Calculated properties

With r2SCAN+rVV10, we obtain for a B atom (bonded to 3 Cl, and to N of the surface) of intact adsorbed BCl3 on (111) surface of TiN with a full NH overlayer where the next nitrogen layer would lie (surface concentration Γ = 1.08 nm⁻²) (remark: an idealized termination) a minimum B–Cl bond length of 1.88 Å, a longest B–Cl bond length of 1.92 Å, an adsorbate–substrate bond distance d(B–N) of 1.54 Å and a height z (z = 0 at the top heavy atom of the adsorbate-free surface) of 1.9 Å.